With harmonic transition-state theory on RPBE//rev-vdW-DF2, we obtain for the elementary step Al(CH3)2* + TaBr5* → Al(CH3)2Br* + TaBr4* on Al-terminated Al3Ta(110) a log10 of the reverse rate coefficient in s⁻¹ per surface site at 300 °C, for unit coverages of the reacting species of -1.2.